1. polar Pca2₁ phase of HfO₂ with 3.12 cat.% Ba and compensating vacancies on 1.56% of O sites, clamped to the polar phase's (111) plane at +2% biaxial strain, in its own lowest orientation, one quasi-random Hf31BaO63 cell: HSE06 on r2SCAN+rVV10 geometries (remark: not checked against measurements) computed VBM–CBM gap (counting any defect levels) 5.61 eV